First-principles data

r2SCAN+rVV10 predicts that the reaction Hf-N + HF → Hf-F + H-N of one molecule with one Hf-N bond in Hf2Si2O5N2 in non-crystalline form (at one 2.22 Å bond picked as typical, with the attacked Hf bonded to 3 O and 4 N, and the leaving N to 4 Hf at angles of 94°, 112° and 113° to the bond, in the product) (remark: a learned potential made the glass; other bonds change too; the molecule splits at another bond first; the attacked bond doesn't fully break) has a net Bader charge of the hafnium atom under attack of 2.59 e, a Bader charge of the leaving nitrogen of -1.62 e, a QTAIM charge of the molecule's F atom of -0.77 e and a QTAIM charge of the transferred H atom of 0.42 e. r2SCAN+rVV10 predicts that the reaction Hf-O + NH3 → Hf-NH2 + H-O of one molecule with one Hf-O bond in HfO2 in non-crystalline form (at one 2.25 Å bond picked as typical, with the attacked Hf bonded to 6 O, and the leaving O to 3 Hf at angles of 106° and 140° to the bond, with the molecule beside it, before it reacts) (remark: a learned potential made the glass; other bonds change too) has a net Bader charge of the hafnium atom under attack of 2.63 e, a Bader charge of the leaving oxygen of -1.28 e, a QTAIM charge of the molecule's N atom of -1.43 e and a QTAIM charge of the transferred H atom of 0.50 e.